Computed values

bare RuAl(110), surface Ru atom (bonded to 6 Al and 4 Ru, and to C and O of the adsorbate; 0.2 Å above the adsorbate-free surface's top heavy atom) beside intact adsorbed CO2, coverage 1.00 per nm²
functional: r2SCAN on r2SCAN+rVV10 geometries
net Bader charge of the ruthenium atom in the ground state: -1.33 e
Ru Bader charge (core-hole state, incl. hole charge): -1.25 e

adsorbate-free Ru(0001), surface Ru atom (bonded to H and 9 Ru, and to C of the adsorbate; level with the adsorbate-free surface's top heavy atom; one of 4 alike) beside intact adsorbed Mo(C6H6)2, 0.99 nm⁻² coverage
functional: r2SCAN on r2SCAN+rVV10 geometries
remark: partly dissociated, with a bond stretched by over 18%; at best metastable, as a reacted form is lower
net Bader charge of the ruthenium atom in the ground state: 0.01 e
Ru Bader charge (core-hole state, incl. hole charge): -0.26 e
difference between the highest and lowest initial-state Ru 3d5/2 shifts of like atoms: 0.07 eV